1. Bi<sub>4</sub>PtRh (Cm, No. 8): r2SCAN modulus of elasticity in shear 13 GPa, Young's modulus of elasticity 35 GPa
2. Heusler InCu<sub>2</sub>Gd: r2SCAN modulus of elasticity in shear 39 GPa, Young's modulus of elasticity 103 GPa
3. Ta2B (I4/mcm): PBE modulus of elasticity in shear 178.1 GPa, Young's modulus of elasticity 432 GPa
4. VTi<sub>2</sub>C<sub>3</sub> (Immm, No. 71): r2SCAN modulus of elasticity in shear 210 GPa, Young's modulus of elasticity 505 GPa
5. pyrite-type RuS<sub>2</sub> (Pa-3, No. 205): PBE modulus of elasticity in shear 122 GPa, Young's modulus of elasticity 297 GPa
6. TcBe2 (P63/mmc): r2SCAN modulus of elasticity in shear 169 GPa, Young's modulus of elasticity 405 GPa
7. Ti9Sn2B4S5 (P3m1): PBE modulus of elasticity in shear 111 GPa, Young's modulus of elasticity 266 GPa
8. Gd3Ga2 (P4/mbm): r2SCAN modulus of elasticity in shear 24.8 GPa, Young's modulus of elasticity 66 GPa